{"formula": "Tl3SrCl5", "sg": "Cm", "xc": "r2SCAN, of the electrons alone", "linear birefringence": 0.045, "n": 1.997}
{"formula": "CdInAlTe4", "sg": "I-4", "xc": "r2SCAN+rVV10", "formation energy from the elements [eV atom⁻¹]": -0.52}
{"formula": "KPdH2", "sg": "Cmcm", "xc": "DFT-r2SCAN", "phonon-limited resistivity along the most conductive direction at 300 K [μΩ·cm]": 24.59}
{"formula": "Pb3CdI8", "sg": "R-3m", "xc": "r2SCAN+rVV10", "remark": "without LO-TO splitting", "highest phonon wavenumber at q = 0 (without LO–TO splitting) [cm-1]": 133}
{"formula": "CsTaO3", "sg": "Pmma", "xc": "DFT-r2SCAN", "total magnetic moment per atom [μB per atom]": 0.00}
{"formula": "Re3As7", "sg": "Im-3m", "xc": "DFT-r2SCAN", "total magnetic moment per atom [μB per atom]": 0.00}
{"formula": "MgBe2Ta2N4", "sg": "R-3m", "xc": "an independent-particle absorption spectrum (r2SCAN+rVV10, shifted to HSE06's gap)", "optical birefringence at 589 nm": 0.671, "refractive index n (λ = 589 nm)": 3.46, "calculated absorption onset relative to the band gap [eV]": 0.35}
{"formula": "Na2O2", "sg": "P42/mnm", "xc": "r2SCAN+rVV10", "formation energy from the elements [eV atom⁻¹]": -1.14, "experiment": "Na2O2 (P-62m): formation enthalpy = -510.9 kJ/mol (298 K)"}
{"formula": "TlAlSe2", "sg": "I4/mcm", "xc": "HSE06+D3", "calculated direct gap E_g^dir [eV]": 0.87, "density [g/cm³]": 6.55}
{"formula": "Lu2TeS2", "sg": "R-3m", "xc": "DFT-r2SCAN", "static dielectric constant κ": 11.8}
{"formula": "WSF4", "sg": "I4mm", "xc": "r2SCAN+rVV10", "density [g/cm³]": 4.57, "energy above the lowest-energy combination of other phases [meV/atom]": 99, "cohesive energy [eV atom⁻¹]": 4.82}
{"formula": "NaB2P2", "sg": "P-3m1", "xc": "DFT-r2SCAN", "CIELAB a* − b*": -9}
{"formula": "CoNiBeSi2", "sg": "P3m1", "xc": "DFT-PBEsol", "ρ(300 K) [μΩ·cm]": 7.2}
{"formula": "CaMg2Cd", "sg": "Cmcm", "xc": "DFT-r2SCAN", "total magnetic moment per atom [μB per atom]": 0.00}
{"formula": "CaPbCu2Te3", "sg": "Pnma", "xc": "DFT-r2SCAN", "high-frequency dielectric constant ε_∞": 12.01}
{"formula": "YRh6Si4", "sg": "P-6m2", "xc": "DFT-r2SCAN", "formation energy from the elements [eV atom⁻¹]": -1.05}